Formula & System & Theory & Remark & Thermochemical threshold at 0 K [eV] \\
\hline
the gas-phase dissociative electron attachment e⁻ + HSO2 → S(O)H⁻ + O & - & ωB97M-V//ωB97X-D3(BJ) & not checked against measurements & 2.51 \\
the gas-phase dissociative ionization e⁻ + PbOF → PbF⁺ + O + 2 e⁻ & - & r2SCAN-D4//ωB97X-D3(BJ) & not checked against measurements & 10.49 \\
gas-phase dissociative ionization e⁻ + SiMe(vinyl) → SiMe⁺ + C2H3 + 2 e⁻ & - & PBE0-D3(BJ)//ωB97X-D3(BJ) & not checked against measurements & 10.63 \\
gas-phase dissociative ionization e⁻ + SnMeI → SnMe + I⁺ + 2 e⁻ & - & r2SCAN-D4//ωB97X-D3(BJ) & not checked against measurements & 13.22 \\
gas-phase dissociative electron attachment e⁻ + SnMe3(Me-amd) → SnMe2(Me-amd)⁻ (rearranged) + CH3 & Me-amd: N,N'-dimethylacetamidinato & PBE0-D3(BJ)//ωB97X-D3(BJ) & not checked against measurements & 1.02 \\
the gas-phase dissociative ionization e⁻ + Zn(OAc)2 → Zn(OAc) + OAc⁺ (rearranged) + 2 e⁻ & - & B2GP-PLYP-D3(BJ)//ωB97X-D3(BJ) & not checked against measurements & 12.03 \\
gas-phase ion-pair formation e⁻ + SiMe3(NC4H8) → SiMe2(NC4H8)⁺ + CH3⁻ + e⁻ & ligand: pyrrolidino & ωB97M-V//ωB97X-D3(BJ) & not checked against measurements & 9.07 \\
gas-phase dissociative electron attachment e⁻ + GaH2(NHMe) → GaH(NHMe)⁻ + H & - & CCSD(T)//ωB97X-D3(BJ) & not checked against measurements & 2.24 \\